compound & symmetry & theory & formation enthalpy [eV per atom] \\
\hline
hexagonal NaZnP & P63/mmc & DFT-PBEsol & -0.4 \\
orthorhombic MgSnO3 & Pnma & DFT-r2SCAN & -2.2 \\